[PBE+D3] AlCu [P4/mmm], neutral Cu vacancy (V_Cu), calculated in a cell of 32 atoms: average DOS within approximately ±0.4 eV of the Fermi level = 0.298 states/eV per atom
[DFT-PBE] B2 AuZn [Pm-3m], neutral Zn vacancy (V_Zn), calculated in a cell of 32 atoms: average DOS within approximately ±0.4 eV of the Fermi level = 0.256 states/eV per atom
[DFT-PBEsol] Al₂CHf₄N [P-3m1], neutral C-on-N antisite (C_N), calculated in a cell of 32 atoms: average DOS within approximately ±0.4 eV of the Fermi level = 0.335 states/eV per atom
[rev-vdW-DF2] costibite CoSbS [Pmn21]: average DOS within approximately ±0.4 eV of the Fermi level = 0.250 states/eV per atom
[DFT-r2SCAN] AlB2-type Si₂Y: average DOS within approximately ±0.4 eV of the Fermi level = 0.499 states/eV per atom
[DFT-r2SCAN] Co₂Ge₄NiPd [Pm], Cu substitutional on Co (Cu_Co) (6-fold site), doped with 25% copper: average DOS within approximately ±0.4 eV of the Fermi level = 0.337 states/eV per atom
[revPBE] Ag, substitutional Au (Au_Ag), substitution level 1/27 (remark: doubtful: the k-mesh, or the interpolation on it, may be too coarse): average DOS within approximately ±0.4 eV of the Fermi level = 0.302 states/eV per atom
[DFT-PBE] Co₃Ge₂Se₂ [R-3m]: average DOS within approximately ±0.4 eV of the Fermi level = 0.679 states/eV per atom
[DFT-PBE] AsGa₂In₂Sb₃ [R3m]: average DOS within approximately ±0.4 eV of the Fermi level = 0.096 states/eV per atom
[AM05] ordered W₀.₅Mo₀.₅N [P6₃/mmc], neutral W vacancy (V_W), biaxially strained by +0.75% in the (0001) plane (ordered-cell indices), supercell of 32 atoms: average DOS within approximately ±0.4 eV of the Fermi level = 0.394 states/eV per atom
[DFT (LDA)] C₃HfTa₂ [Immm], neutral Hf vacancy (V_Hf), calculated in a cell of 30 atoms: average DOS within approximately ±0.4 eV of the Fermi level = 0.242 states/eV per atom
[DFT-PBEsol] B₄ThTi [Cmmm], neutral Ti vacancy (V_Ti), calculated in a cell of 24 atoms: average DOS within approximately ±0.4 eV of the Fermi level = 0.356 states/eV per atom
[DFT-r2SCAN] Hf2CN [P2/m], neutral Hf vacancy (site 1 of 4), 24-atom cell: average DOS within approximately ±0.4 eV of the Fermi level = 0.127 states/eV per atom
[GFN1-xTB (tight binding)] C₃GeSi₂ [Cm], neutral Si vacancy (V_Si) (site 1 of 4), calculated in a cell of 36 atoms: average DOS within approximately ±0.4 eV of the Fermi level = 0.306 states/eV per atom
[DFT-r2SCAN] NiGa2S4, neutral S vacancy (3-fold site) in a sheet, 28-atom cell: average DOS within approximately ±0.4 eV of the Fermi level = 0.198 states/eV per atom, spin polarization near EF = 61.82 %, total spin magnetic moment of the cell = 7.046 Bohr magnetons, largest atomic spin magnetic moment = 1.240 Bohr magnetons
[GFN1-xTB (tight binding)] MoNbSe₄ [Cm], neutral Nb-on-Mo antisite (Nb_Mo), calculated in a cell of 36 atoms: average DOS within approximately ±0.4 eV of the Fermi level = 0.743 states/eV per atom
[DFT (LDA)] Ru₅Ta₂Ti₃ [P2/m]: average DOS within approximately ±0.4 eV of the Fermi level = 0.959 states/eV per atom
[DFT (LDA)] NbW3Se8 [Pmm2], neutral Se vacancy (site 2 of 4), 24-atom cell (remark: doubtful): average DOS within approximately ±0.4 eV of the Fermi level = 0.194 states/eV per atom
[DFT-PBEsol] Al₂ILa₂ [P6₃/mmc], neutral I vacancy (V_I), calculated in a cell of 30 atoms: average DOS within approximately ±0.4 eV of the Fermi level = 0.594 states/eV per atom
[PBE+D3(BJ)] S₄TaW [P-6m2], Cl substitutional on S (Cl_S) (next to 3 Ta), doped with 25% chlorine (remark: doubtful: the average over energy may be far from the value at the Fermi level itself, and can even change the other way): average DOS within approximately ±0.4 eV of the Fermi level = 0.025 states/eV per atom
[r2SCAN+rVV10] IrSe₂ [C2/m]: average DOS within approximately ±0.4 eV of the Fermi level = 0.259 states/eV per atom
[DFT-PBEsol] N₃Nb₃PTa [Pm], O substitutional on N (O_N) (site 2 of 3), substitution level 1/12: average DOS within approximately ±0.4 eV of the Fermi level = 0.158 states/eV per atom
[DFT (LDA)] CHf₄N₃ [Pm-3m] (remark: doubtful): average DOS within approximately ±0.4 eV of the Fermi level = 0.256 states/eV per atom
[rev-vdW-DF2] RuB2 [Pmmn], neutral Ru vacancy, 24-atom cell: average DOS within approximately ±0.4 eV of the Fermi level = 0.264 states/eV per atom
[DFT-PBE] La4Sb3 [I-43d], neutral La interstitial, 28-atom cell: average DOS within approximately ±0.4 eV of the Fermi level = 0.940 states/eV per atom
[r2SCAN+rVV10+SOC] Ge₄Ni₇PdSi₄ [Pm], neutral Pd-on-Ge antisite (Pd_Ge) (next to 6 Ni and 2 Si), calculated in a cell of 32 atoms: average DOS within approximately ±0.4 eV of the Fermi level = 0.305 states/eV per atom
[optB88-vdW] InGaNAs [R3m], neutral Ga-on-As antisite, 28-atom cell: average DOS within approximately ±0.4 eV of the Fermi level = 0.149 states/eV per atom
[PBE+D3(BJ)] NbS₃TeW [P3m1], neutral S vacancy (V_S) (site 2 of 3), calculated in a cell of 24 atoms (remark: doubtful): average DOS within approximately ±0.4 eV of the Fermi level = 0.590 states/eV per atom
[DFT-PBEsol] Ru: average DOS within approximately ±0.4 eV of the Fermi level = 0.807 states/eV per atom
[rev-vdW-DF2] Ni₂SbTe₂ [P6₃/mmc], neutral H interstitial defect (Hᵢ), calculated in a cell of 30 atoms: average DOS within approximately ±0.4 eV of the Fermi level = 0.523 states/eV per atom
[optB88-vdW] N₆NbTi₅ [C2/m]: average DOS within approximately ±0.4 eV of the Fermi level = 0.423 states/eV per atom
[r2SCAN+SOC] N₂VW [Imm2], neutral W vacancy (Vac_W), calculated in a cell of 32 atoms: average DOS within approximately ±0.4 eV of the Fermi level = 0.282 states/eV per atom